DFT results

PBEsol predicts that the band of the bend of GeH bonded to Ge and two Si (4 modes per cell) at the reacting site after the step Cl* + H* → HCl(g) (with one atom from each of two neighbouring top atoms that aren't dimerised (GeH-Cl and GeH-H); each site atom also has an outer H) on otherwise H-covered Si(001)-2×1 (2.4 nm² cell) (remark: not checked against measurements; the product may have lower forms) has an infrared intensity per cell for polarization perpendicular to the surface of 0.1 km/mol. PBEsol predicts that the band of the O-H stretch of weakly hydrogen-bonded OH bonded to Si (the higher in wavenumber of 2 such; one mode per cell) at the reacting site after the step Hf-O-H* + HfCl4 → Hf-O-HfCl3* + HCl (earlier: HfCl4 binds at O-H and loses Cl as HCl, then H2O replaces the grafted group's Cl with OH, releasing HCl (three times)) on SiO2(101) (α-cristobalite, 4.9 single silanols/nm²) (1.6 nm² cell) (remark: not checked against measurements; the product may have lower forms; rough, from few k-points) has a sum of the two in-plane components of the infrared intensity per cell of 480 km/mol. PBEsol predicts that the band of the N-H stretch of weakly hydrogen-bonded NH bonded to two Si (one mode per cell) at the reacting site before the step N-MoF5* + N2H4 → N-MoF4(NHNH2)* + HF (earlier: MoF6 binds at N-H and loses F as HF; one surface proton had also moved) on β-Si3N4(0001) with 6.0 NH2 and 6.0 NH per nm² (1.5 nm² cell) (remark: not checked against measurements; rough, from few k-points) has a sum of the two in-plane components of the infrared intensity per cell of 490 km/mol.